crystal	system	theory	remark	lower bound on log10 of the ratio of uptake rates, Co(0001) to Si3N4, at 550 °C	upper end of the range of log10(rate on Co(0001) / rate on Si3N4) for uptake at 550 °C
Co(0001) (bare) against a-Si3N4 terminated by NH2 at 4.3 per nm² and NH at 4.3 per nm²	initial uptake of MoF6 with no inhibitor, precursor partial pressure 10 Pa	transition-state theory on r2SCAN+rVV10 (no better than guessing on published processes)	this method missed its lab check on sticking probabilities; first steps on ideal surfaces, not a film's selectivity; one patch of a glass that a learned potential made; the limits are for a further step that takes 1 s or no time; the slab has a lower form; this approach missed its lab check on selectivity; uptake on Co(0001) may be too high	-1.2	1.7